Computed values

Formula & Space group & Functional & Remark & Result \\
\hline
NiSr$_{3}$O$_{4}$ & Pm$\bar{3}$m & r2SCAN+rVV10 & not the ground state & magnetic moment 0.2 μB/atom \\
Al$_{3}$Ga$_{2}$InAs$_{6}$ & P3m1 & DFT-HSE06 & - & calculated VBM–CBM gap 1.1 eV \\